Calculations on CsRbCdBe2O4 [Cm] with DFT-PBEsol yield a bulk modulus of 61 GPa.

Calculations on indium gallium sulfide (In3GaS4) [R3m] with rVV10 yield a bulk modulus of 32 GPa.

Calculations on scandium zirconium nitride (ScZrN) [P3m1] with DFT-PBEsol yield a bulk modulus of 123 GPa.

Calculations on intermetallic Pt2Rh3Au4 [Fmm2] with PET-OMat-S (machine-learned potential) yield a bulk modulus of 179 GPa.

With DFT-PBEsol, we obtain for W4GeSi7 [Pmm2] a bulk modulus of 227 GPa.

Calculations on Cu2AlGaCl8 [C2] with Hartree-Fock (remark: doubtful: it relaxed to a cell whose proportions differ from the given one's by over 8%) yield a bulk modulus of 3 GPa.

With DFT-PBEsol, we obtain for V2CPb [P63/mmc] a bulk modulus of 140 GPa.

Calculations on strontium gallium tin germanide (Sr3Ga2SnGe) [Imm2] with DFT-HSE06 yield a bulk modulus of 41 GPa.